{"compound": "amorphous In2O3", "system": "In atom (bonded to 6 O; 3.66 Å from the defect) at interstitial H (charge +1; as a hydroxyl; nearest metals In at 2.5 Å, In at 2.6 Å, In at 2.7 Å, In at 2.8 Å and In at 3.0 Å)", "method": "r2SCAN", "remark": "not checked against measurements; a learned potential made the glass; without the cell's charged background, about 0.2 eV higher per unit of positive charge; with the core hole its sign may differ", "initial-state In 1s core-level binding energy shift relative to the In average in the defect-free film [eV]": 0.12, "initial-state In 1s core-level binding energy shift relative to the same atom in the defect-free structure [eV]": 0.02}
{"compound": "the reaction Sc(Me-amd)3(g) + 3 Al(C2H5)3(g) → Al3Sc(s) + 3 CH3CHNCH3(g) + 9 C2H4(g) + 3 HCN(g) + 6 H2(g)", "system": "Me-amd: N,N'-dimethylacetamidinate", "method": "rev-vdW-DF2", "remark": "this method missed its lab check, putting depositions too far uphill", "ZPE-uncorrected reaction energy (electronic energies only) [eV]": 16.09, "reaction Gibbs energy at 200 °C with all gaseous species at partial pressures of 1 bar [eV]": 3.20, "reaction Gibbs energy at 300 °C with all gaseous species at partial pressures of 1 bar [eV]": 0.92, "reaction Gibbs energy at 400 °C with all gaseous species at partial pressures of 1 bar [eV]": -1.33}
{"compound": "amorphous In-Zn mixed oxide with a molar In-to-Zn ratio of 1:3", "system": "O atom (bonded to 4 Zn; 2.70 Å from the defect) at interstitial H (charge -1; as H on metal; nearest metals Zn at 1.7 Å, Zn at 1.7 Å, Zn at 2.9 Å, In at 2.9 Å and Zn at 3.1 Å)", "method": "r2SCAN", "remark": "not checked against measurements; a learned potential made the glass; usually not the lowest form at this charge; without the cell's charged background, about 0.2 eV higher per unit of positive charge; with the core hole its sign may differ", "initial-state O 1s core-level binding energy shift relative to the O average in the defect-free film [eV]": 0.10, "initial-state O 1s core-level binding energy shift relative to the same atom in the defect-free structure [eV]": -0.12}
{"compound": "a-SiO2 (4.1 OH/nm²)", "system": "reaction O-H* + MoOCl4 → O-MoCl4(OH)*, cell footprint 1.45 nm², gas pressure set to 10 Pa", "method": "transition-state theory on ωB97M-V//r2SCAN+rVV10", "remark": "r2SCAN+rVV10 missed its lab check on sticking probabilities; one patch of a glass that a learned potential made; the product can fall back, so it assumes a further step that takes 1 s; the product is barely a minimum; the slab has a lower form; with estimated vibrations", "log10(r_net / s⁻¹) per site at 150 °C, competing reactions neglected": -16.2, "log10(r_net / s⁻¹) per site at 250 °C, competing reactions neglected": -15.8, "log10(r_net / s⁻¹) per site at 350 °C, competing reactions neglected": -15.6, "log10(r_net / s⁻¹) per site at 450 °C, competing reactions neglected": -15.4}
{"compound": "the gas-phase dissociative electron attachment e⁻ + Sb(CF3)Cl2 → Sb(CF3)Cl⁻ + Cl", "method": "ωB97M-V//ωB97X-D3(BJ)", "remark": "not checked against measurements", "0 K thermochemical limit for the reaction [eV]": 1.15}
{"compound": "dissociation of gaseous S2F2 into two SF fragments", "system": "parent molecule: disulfur difluoride", "method": "r2SCAN-D4//ωB97X-D3(BJ)", "remark": "not checked against measurements", "D_0 [eV]": 3.54}
{"compound": "H-capped Si0.5Ge0.5(100)-(2×1) (one H per dimer atom) after uptake of 1.6 HCl per nm²", "system": "lateral cell area of 1.23 nm²", "method": "HSE06//r2SCAN+rVV10", "remark": "a rebuilt layer, which a real surface needn't reach; one random arrangement of the alloy; r2SCAN+rVV10 missed its lab check on level shifts", "highest occupied energy level of the slab with respect to vacuum [eV]": -5.63, "LUMO energy of the slab with respect to the vacuum level [eV]": -3.75}
{"compound": "clean Ge(001)-2×1, strained by −1.5% in its plane", "system": "reaction AsH3(g) → AsH2* + H* (dissociative adsorption) at the two atoms of one dimer (bare Ge and bare Ge), 2.48 nm² cell", "method": "HSE06-D3(BJ)//r2SCAN+rVV10", "remark": "r2SCAN+rVV10 missed its lab check on barriers", "surface reaction barrier from the adsorbed reactant, E_act [eV]": 0.84, "E_TS − E(separated reactants) [eV]": -0.15, "ΔE‡_rev [eV]": 1.68}
{"compound": "gaseous AlBr3", "system": "name: aluminium tribromide", "method": "ωB97X-D3(BJ)", "harmonic normal-mode frequency no. 1 of 6 counted from the lowest [cm⁻¹]": 91, "harmonic normal-mode frequency no. 2 of 6 counted from the lowest [cm⁻¹]": 91, "harmonic normal-mode frequency no. 3 of 6 counted from the lowest [cm⁻¹]": 173, "harmonic normal-mode frequency no. 4 of 6 counted from the lowest [cm⁻¹]": 239, "harmonic normal-mode frequency no. 5 of 6 counted from the lowest [cm⁻¹]": 527, "harmonic normal-mode frequency no. 6 of 6 counted from the lowest [cm⁻¹]": 527}
{"compound": "trisilylamine adsorbed on bare Co(0001)", "system": "1.19 intact molecules per nm²", "method": "r2SCAN+rVV10", "remark": "at best metastable, as a reacted form is lower in r2SCAN+rVV10", "total Bader charge summed over the adsorbate atoms, net of nuclear charge [e]": -0.36, "adsorbate-induced work function change [eV]": -0.65, "absolute value of the Hirshfeld magnetic moment on the adsorbate [Bohr magnetons]": 0.23}
{"compound": "ZnSe (zinc monoselenide)", "space_group": "F-43m", "system": "1/6[11-2](111) slip, twinning-type slip in the glide set, adjacent to an intrinsic stacking fault", "method": "PBEsol on r2SCAN geometries", "remark": "not checked against measurements", "unstable stacking-fault energy with the perfect crystal as zero, atoms relaxed only normal to the slip plane [mJ/m²]": 760, "γ at the end point of the slip curve, zero at the perfect crystal, atoms relaxed only perpendicular to the slip plane [mJ/m²]": 18.4}
{"compound": "NiAl (nickel monoaluminide)", "space_group": "Pm-3m", "system": "uniaxial tension along [111] superimposed on a constant hydrostatic pressure of 8 GPa, other stress components relaxed, stress and strain relative to the hydrostatic state", "method": "r2SCAN", "remark": "past the first instability in r2SCAN", "transverse strain perpendicular to the loading direction and to [1-10] at 30% tensile strain [%]": -6.1, "transverse strain perpendicular to the loading direction and to [1-10] at 32.5% tensile strain [%]": -6.6}
{"compound": "beta-Si3N4", "space_group": "P63/m", "system": "Cr on Si's site, charge +1, spin 1/2, about Cs symmetry, nucleus: Si with 4 N at 1.72 to 1.77 Å, 3.06 Å from the atom with the most spin", "method": "HSE06", "remark": "the isotropic part lacks core polarization", "Si-29 contact hyperfine constant [MHz]": -10.9, "anisotropic ²⁹Si hyperfine constant b (A∥ = a + 2b) [MHz]": -1.37}
{"compound": "bare W(110) vs. a-SiO2 (4.1 OH/nm²)", "system": "initial uptake of bis(cyclopentadienyl)dimethylhafnium after the inhibitor bis(dimethylamino)dimethylsilane (100 Pa; a layer with a one-molecule gap in each cell wherever it stays), gas-phase precursor at a pressure of 10 Pa", "method": "transition-state theory on r2SCAN+rVV10 (no better than guessing on published processes)", "remark": "this method missed its lab check on sticking probabilities; first steps on ideal surfaces, not a film's selectivity; one patch of a glass that a learned potential made; the slab has a lower form; this approach missed its lab check on selectivity; uptake on SiO2 is rough; uptake on W(110) is rough", "log10[uptake rate on W(110) / uptake rate on SiO2] at 150 °C": 6.2}
{"compound": "elemental silicon-I", "system": "In_Si–C_i center, charge state -1, Cs symmetry", "method": "r2SCAN", "C–Si separation averaged over 3 neighbours of the defect's carbon atom (64-site supercell, single-k-point sampling) [Å]": 1.769, "total spin moment m_spin [Bohr magnetons]": 0}
{"compound": "Mo(110) surface with an ethylcyclopentadienyl adlayer", "system": "simulation cell of 1.75 nm² in the surface plane", "method": "RPBE//rev-vdW-DF2", "remark": "not checked against measurements", "E_form per adsorbate (mean, 4.0 nm⁻², reference states CH4(g), H2(g)) [eV]": 8.39}